With r2SCAN molecular dynamics, we obtain for the recoil ejection of HfCl from the surface of monoclinic HfO2(-111), initially bare, with O replaced by 2 Cl at 1.5 per nm² (kick along the outward normal to the group HfCl as a whole with ligands that it shared with its neighbours, which has 6 Hf-O, 1 Hf-Cl and 1 Cl-Hf bonds to the surface and whose Hf lies 2.49 Å below the highest atom, 1.31 nm² cell at 0 K, one trajectory after a recoil of 24.13 eV, the departing fragment being the kicked atoms with any ligands that hung on them, less any that have broken away) a departing fragment's kinetic energy normal to the surface at 12.79 fs of 21.92 eV, a departing fragment's kinetic energy normal to the surface at 23.01 fs of 19.47 eV, a departing fragment's kinetic energy normal to the surface at 35.84 fs of 16.69 eV, a departing fragment's kinetic energy normal to the surface at 49.49 fs of 14.16 eV, a departing fragment's kinetic energy normal to the surface at 64.42 fs of 12.14 eV and a departing fragment's kinetic energy normal to the surface at 79.08 fs of 10.40 eV.